DFT results

YCoAl2 [Cmcm], (001) surface, 3.5 Å film by HSE06 hybrid DFT (remark: doubtful: it includes the strain energy of another functional's geometry) => surface energy 1.75 J/m2
FeMoTa₂ [Fm3̄m], (1 1 0) facet, t_film = 6.6 Å by r2SCAN meta-GGA (remark: doubtful) => surface energy 3.03 J/m2
SeSr₆Te₅ [C2/m], (0 1 0) facet, t_film = 6.9 Å by HSE06 hybrid DFT => surface energy 0.63 J/m2
B₂CRh₂Y [I4/mmm], (1 0 0) facet, t_film = 7.5 Å by SevenNet-l3i5 (machine-learned potential) => surface energy 1.65 J/m2
AgCu₂Y₃ [P4/mmm], (1 1 0) facet, t_film = 7.4 Å by MACE-MPA-0 (machine-learned potential) => surface energy 0.95 J/m2
Co₃Ga₄ [R3̄m], (0001) facet, t_film = 6.4 Å by r2SCAN meta-GGA => surface energy 1.55 J/m2
OsP₄Ru [P2/m], (1 1 0) facet, t_film = 12.6 Å by r2SCAN+rVV10 (remark: doubtful: it includes the strain energy of another functional's geometry) => surface energy 1.97 J/m2
In₂O₈SnTe [Cmmm], (1 0 0) facet, t_film = 10.0 Å by DFT (PBEsol) => surface energy 1.93 J/m2
Ca8Y [I4/mmm], (001) surface, 8.2 Å film by DFT (PBEsol) => surface energy 0.54 J/m2
CaSiSr [F4̄3m], (1 1 0) facet, t_film = 10.4 Å by r2SCAN meta-GGA => surface energy 0.68 J/m2
Al₇Co₂Fe₂ [C2/m], (0 1 0) facet, t_film = 11.1 Å by HSE06 hybrid DFT (remark: doubtful: it includes the strain energy of another functional's geometry) => surface energy 1.83 J/m2
CrMn2Al [P4/mmm], (110) surface, 8.0 Å film by DFT (PBEsol) (remark: doubtful) => surface energy 2.70 J/m2
CoCu₃Ni [I4mm], (1 1 0) facet, t_film = 5.3 Å by PET-OMat-S (machine-learned potential) => surface energy 1.99 J/m2
KO₃Tc [P2₁/m], (0 0 1) facet, t_film = 13.0 Å by r2SCAN meta-GGA (remark: doubtful: it includes the strain energy of another functional's geometry) => surface energy 0.13 J/m2
CaMnOS [Cmc2₁], (1 0 0) facet, t_film = 7.5 Å by HSE06 hybrid DFT (remark: not the ground state; doubtful: the cells may differ in a second way, such as a distortion that only some of them made, so their differences needn't come from the stated change) => surface energy 0.64 J/m2
AlCaCu₂ [R3m], (112̄0) facet, t_film = 8.3 Å by SevenNet-0 (machine-learned potential) => surface energy 0.91 J/m2
CdPb₅S₆ [P3̄m1], (101̄0) facet, t_film = 7.1 Å by HSE06 hybrid DFT => surface energy 0.33 J/m2
CsFI [I4/mmm], (1 1 0) facet, t_film = 9.3 Å by PBEsol+D3 => surface energy 0.19 J/m2
Ag₂Al₃ [R3̄m], (101̄1) facet, t_film = 10.2 Å by EAM (force field) => surface energy 1.10 J/m2
Al₂Sc [P6/mmm], (112̄0) facet, t_film = 8.9 Å by PET-OMat-S (machine-learned potential) => surface energy 1.19 J/m2
InMgNi [Pnma], (1 0 0) facet, t_film = 8.5 Å by r2SCAN meta-GGA => surface energy 1.21 J/m2
BaCu₂Mg [R3̄m], (112̄0) facet, t_film = 4.5 Å by TM (remark: doubtful: it includes the strain energy of another functional's geometry) => surface energy 0.81 J/m2
Nb₅Ta₄ [P3̄m1], (101̄0) facet, t_film = 16.1 Å by r2SCAN+SOC (remark: doubtful: it includes the strain energy of another functional's geometry) => surface energy 2.66 J/m2
FeMn [P6̄m2], (112̄0) facet, t_film = 6.1 Å by N12 (remark: doubtful: it includes the strain energy of another functional's geometry) => surface energy 3.38 J/m2
GeIn₂ [Fm3̄m], (1 1 0) facet, t_film = 9.5 Å by WC (remark: doubtful: it includes the strain energy of another functional's geometry) => surface energy 0.52 J/m2
Ba₂Zn [I4/mcm], (1 0 1) facet, t_film = 13.7 Å by DFT (PBEsol) => surface energy 0.42 J/m2
BrCaI₂Rb [P2₁/m], (0 1 0) facet, t_film = 4.6 Å by PBEsol+D3(BJ) (remark: doubtful: it includes the strain energy of another functional's geometry) => surface energy 0.29 J/m2
IrNiSb₂Sr [P4/nmm], (1 0 0) facet, t_film = 6.8 Å by HSE06 hybrid DFT (remark: doubtful: it includes the strain energy of another functional's geometry) => surface energy 0.90 J/m2
BiKSTe [R3m], (112̄0) facet, t_film = 8.6 Å by r2SCAN meta-GGA => surface energy 0.28 J/m2
NTiV [P3m1], (112̄0) facet, t_film = 5.8 Å by optB88-vdW (remark: doubtful: it includes the strain energy of another functional's geometry) => surface energy 3.11 J/m2
CoSi₂Ti₃ [Pnnm], (1 0 0) facet, t_film = 12.6 Å by SevenNet-l3i5 (machine-learned potential) => surface energy 2.43 J/m2
Ag₂Au₆Zn₃ [C2/m], (1 0 0) facet, t_film = 9.2 Å by r2SCAN+SOC (remark: doubtful: it includes the strain energy of another functional's geometry) => surface energy 1.07 J/m2